Formula & Case & Theory & Remark & Result \\
\hline
gallium zinc oxide (amorphous, 1 Ga per 5 Zn) & O atom (bonded to 1 Ga and 3 Zn; 3.86 Å from the defect) at an O vacancy holding two H (charge 0; as two H on metals; the missing O was bonded to 1 Ga and 3 Zn; nearest metals Zn at 1.6 Å, Ga at 2.0 Å, Zn at 2.2 Å, Zn at 2.3 Å and Ga at 3.3 Å) & LAK on r2SCAN geometries & such values missed their lab check; a learned potential made the glass; the sign means little, as η is near 1 & ¹⁷O NMR quadrupolar coupling parameter C_Q -2.34 MHz \\
indium zinc oxide (amorphous, 2 In per 1 Zn) & O atom (bonded to 2 In and 2 Zn; 3.14 Å from the defect) at an O vacancy with one H 3.3 Å away (charge -1; as H on metal; the missing O was bonded to 3 In and 1 Zn; the metals nearest to the vacant site are In at 1.8 Å, In at 1.9 Å, In at 2.0 Å, In at 3.4 Å and In at 3.5 Å) & r2SCAN & such values missed their lab check; a learned potential made the glass; metals trap two of the electrons, and in HSE06 such forms are almost never as stable as charge +1; the sign means little, as η is near 1 & ¹⁷O NMR quadrupolar coupling parameter C_Q 2.10 MHz; EFG asymmetry parameter η 0.90 \\